Simulation summary

According to r²SCAN, the F–S complex (F(i)–S(Ge)) in Ge (at the measured lattice, charge -1, atom: Ge with 1 F at 1.85 Å and 3 Ge at 2.42 to 2.47 Å, 1.8 Å from the defect) has a ground-state partial charge on germanium from Bader analysis of 0.53 e and a Bader charge difference Δq of Ge (defective minus pristine crystal) of 0.53 e.
At the r²SCAN level, a single additional Ge atom in N1 Nb1 [P-6m2] (on a N site, having kicked out the N atom) shows a Ge Bader charge of -0.38 e, a magnetic moment on the Ge atom of 0 μ_B, a relaxation volume ΔV_rel of 23.0 Å^3, a d_min(Ge-N) of 1.87 Å and a d_min(Ge-Nb) of 2.40 Å.
At the r²SCAN level, Ge on Y's site next to a vacancy of O in cubic Y2O3 [Ia-3] (charge -1, on the Y site with 6 O at 2.25 to 2.33 Å, atom: Ge with 2 O at 1.91 to 1.92 Å and 2 Y at 3.00 to 3.01 Å, part of the defect) shows a ground-state partial charge on germanium from Bader analysis of 0.15 e.
According to r²SCAN, Ge hopping between interstitial positions in C2 Si1 Ti3 [P63/mmc] has a q_Bader(Ge) at the transition state of -1.03 e, a transition-state germanium magnetic moment of 0 μ_B, a transition-state relaxation volume of 12.3 Å^3, a shortest Ge–Si separation in the transition-state geometry of 2.39 Å and a shortest Ge–Ti separation in the transition-state geometry of 2.64 Å.